{"formula": "reaction Al(C2H5)(dmap)* → Al(C2H5)* + dmap* on Al-terminated θ-CuAl2(001)", "case": "dmap: 1-dimethylamino-2-propoxide", "xc": "rev-vdW-DF2", "remark": "DFT didn't follow the whole path", "Al–O distance in the transition state, breaking bond [Å]": 2.55, "magnitude of the TS imaginary frequency with the slab atoms held fixed [cm^-1]": 104, "ZPVE correction to the forward barrier height [eV]": -0.03}
{"formula": "Al(acac)Cl2* → AlCl2* + acac* on the Al/Ir-terminated IrAl(110) surface", "case": "acac: acetylacetonate", "xc": "rev-vdW-DF2", "Al–O distance in the transition state, breaking bond [Å]": 3.19, "magnitude of the TS imaginary frequency with the slab atoms held fixed [cm^-1]": 17, "net Bader charge on the adsorbate in the activated complex [e]": -0.44, "ZPVE correction to the forward barrier height [eV]": -0.05}
{"formula": "Al(acac)Cl2* → AlCl2* + acac* on the Al/Rh-terminated RhAl(110) surface", "case": "acac: acetylacetonate", "xc": "rev-vdW-DF2", "remark": "DFT didn't follow the whole path", "Al–O distance in the transition state, breaking bond [Å]": 2.97, "magnitude of the TS imaginary frequency with the slab atoms held fixed [cm^-1]": 87, "net Bader charge on the adsorbate in the activated complex [e]": -0.42, "ZPVE correction to the forward barrier height [eV]": -0.06}
{"formula": "Al(CH3CH(CH3)O)I2* → AlI2* + CH3CH(CH3)O* on the Al-terminated γ-TiAl(110) surface", "xc": "rev-vdW-DF2", "Al–O distance in the transition state, breaking bond [Å]": 2.64, "magnitude of the TS imaginary frequency with the slab atoms held fixed [cm^-1]": 201, "net Bader charge on the adsorbate in the activated complex [e]": -1.59, "ZPVE correction to the forward barrier height [eV]": -0.03}
{"formula": "reaction Al(CH3CH(CH3)O)(N(CH3)2)* → Al(N(CH3)2)* + CH3CH(CH3)O* on Al-terminated Al3Ti(110)", "xc": "rev-vdW-DF2", "Al–O distance in the transition state, breaking bond [Å]": 2.62, "magnitude of the TS imaginary frequency with the slab atoms held fixed [cm^-1]": 147, "net Bader charge on the adsorbate in the activated complex [e]": -1.28, "ZPVE correction to the forward barrier height [eV]": -0.03}
{"formula": "reaction Al(hfac)* → Al* + hfac* on Rh(211)", "case": "hfac: hexafluoroacetylacetonate", "xc": "rev-vdW-DF2", "remark": "a much lower path may exist", "Al–O distance in the transition state, breaking bond [Å]": 2.40, "magnitude of the TS imaginary frequency with the slab atoms held fixed [cm^-1]": 118, "net Bader charge on the adsorbate in the activated complex [e]": 0.48, "ZPVE correction to the forward barrier height [eV]": -0.04}
{"formula": "reaction Al(dmap)(CH3)* → Al(CH3)* + dmap* on Ni(111)", "case": "dmap: 1-dimethylamino-2-propoxide", "xc": "rev-vdW-DF2", "Al–O distance in the transition state, breaking bond [Å]": 2.51, "magnitude of the TS imaginary frequency with the slab atoms held fixed [cm^-1]": 116, "net Bader charge on the adsorbate in the activated complex [e]": 0.59, "ZPVE correction to the forward barrier height [eV]": -0.04}
{"formula": "reaction Al(dmap)* → Al* + dmap* on Al/Ni-terminated NiAl(110)", "case": "dmap: 1-dimethylamino-2-propoxide", "xc": "rev-vdW-DF2", "remark": "DFT didn't follow the whole path", "Al–O distance in the transition state, breaking bond [Å]": 2.39, "magnitude of the TS imaginary frequency with the slab atoms held fixed [cm^-1]": 48, "net Bader charge on the adsorbate in the activated complex [e]": -0.27, "ZPVE correction to the forward barrier height [eV]": -0.06}
{"formula": "AlO(ads) → Al(ads) + O(ads) on RuAl(100) (Al termination)", "xc": "rev-vdW-DF2", "Al–O distance in the transition state, breaking bond [Å]": 3.44, "magnitude of the TS imaginary frequency with the slab atoms held fixed [cm^-1]": 87, "net Bader charge on the adsorbate in the activated complex [e]": -1.63, "ZPVE correction to the forward barrier height [eV]": -0.01}